Calculated properties

DFT-HSE06 run on monoclinic KNa2SbSe3S in Cm, no. 8 finished: theoretical Eg (direct) = 2.248 eV
HISS run on trigonal CsPbTlCl6 in P312, no. 149, +2% biaxial strain in the (11-20) plane finished: theoretical Eg (direct) = 3.651 eV
DFT-r2SCAN run on KAgF6 in R-3m, at 4.5 GPa finished: theoretical Eg (direct) = 1.851 eV
sX-LDA run on GeSi2 in I41/amd, -2% uniaxial strain along [100] finished: theoretical Eg (direct) = 0.655 eV
evGW0@PBEsol run on CaPbSeO6 in P312 finished: theoretical Eg (direct) = 3.528 eV
PBEsol+SOC run on zinc-blende aluminium antimonide finished: theoretical Eg (direct) = 1.145 eV [experiment: smallest direct gap 2.22 eV (zincblende, 298 K, electroreflectance)]
DFT-HSE06 run on monoclinic AgAl2Se3I in Cm, no. 8, on the lattice of AgAl2S3I finished: theoretical Eg (direct) = 2.680 eV
BEEF-vdW run on beta-krypton(II) fluoride, at 0.5 GPa finished: theoretical Eg (direct) = 2.836 eV
WC run on tetragonal Al2PSb in P-4m2, no. 115, -1% biaxial strain in the (110) plane finished: theoretical Eg (direct) = 0.487 eV
DD-r²SCANH run on cubic Mg3NAs in Pm-3m, no. 221, on the lattice of Mg3NSb finished: theoretical Eg (direct) = 1.858 eV
DD-r²SCANH run on monoclinic Rb2YScSe4 in P2/m, no. 10, +1.2% uniaxial strain along [001] finished: theoretical Eg (direct) = 3.101 eV
HISS run on rhombohedral Cd3HgS2Se2 in R3m, no. 160 finished: theoretical Eg (direct) = 1.374 eV, mh* (harmonic average over directions) = 0.293 mₑ, GH = 18.64 GPa, Hill Young's modulus EH = 50.64 GPa, elastic modulus C11 = 90.38 GPa, elastic modulus C12 = 46.63 GPa